Computed values

A neutral S-on-Au antisite in AuCu2AlS4 (I-42m) (32-atom cell) was studied in PBEsol, where its density of states within about 0.4 eV of the Fermi level equals 0.574 states/eV per atom. A neutral molybdenum monovacancy in HfMoN (P3m1) (relative to the pure elements, supercell of 27 atoms) was studied in PBEsol, where its defect formation energy equals 2.26 eV. Within PET-OMat-S (machine-learned potential), a neutral gallium monovacancy (site 1 of 3) in Ga3AlAsSb3 (P1) (relative to the pure elements, supercell of 32 atoms) is found to have a defect formation energy of 2.23 eV. Bromine substituting for carbon (site 1 of 2) in ε-Fe2N-type W2C (substituted fraction x = 1/9) was studied in SOGGA, where its substitution energy equals 7.51 eV. Within r²SCAN, TaSn2 (101) (I4/mcm) (d_slab = 10.8 Å) is found to have a work function of 4.36 eV. The (110) surface of Mg3AgCu2 (P4/mmm) (6.6 Å film) was studied in HSE06 (remark: doubtful), where its density of states within about 0.2 eV of the Fermi level equals 0.417 states/eV per atom. A neutral Se vacancy (site 2 of 3) in Y6ZnSe5 (C2/m) (36-atom cell) was studied in HSE12s, where its density of states within about 0.4 eV of the Fermi level equals 0.337 states/eV per atom. Within PBEsol, Cs2CdPb (Cmcm) is found to have a shear modulus (Hill average) of 4.74 GPa, a Young's modulus (Hill average) of 12.43 GPa and a Poisson's ratio (Hill average) of 0.311. U4CoPt3Sn2 (Amm2) was studied in rVV10 (remark: doubtful), where its net moment equals 0.77 μB/atom. Calcium substituting for ruthenium in FeSi-type RuSi (P213) (substituted fraction x = 1/16) was studied in PET-OMAD-S (machine-learned potential), where its substitution energy equals 1.99 eV. LuIrSn (10-10) (P-62m) (d_slab = 6.4 Å) was studied in r²SCAN, where its mean distance to the nearest neighbour equals 2.728 Å, its distance between the film's outermost nuclei equals 4.924 Å and its shortest distance between two atoms equals 2.653 Å. Within r²SCAN, Ca3Ag2F8 (100) (P2/m) (d_slab = 6.7 Å) is found to have a surface energy of 0.34 J/m2.